reaction VOCl(g) + e⁻ → VCl⁺(g) + O⁻(g) + e⁻ by ωB97M-V//ωB97X-D3(BJ) (remark: not checked against measurements; unsure, as CCSD(T) disagrees) -> 0 K thermochemical limit for the reaction 12.23 eV
dissociation of an isolated SnH₂F₂ molecule into SnHF₂ and H⁻ upon capture of a free electron by r2SCAN-D4//ωB97X-D3(BJ) (remark: not checked against measurements) -> 0 K thermochemical limit for the reaction 2.25 eV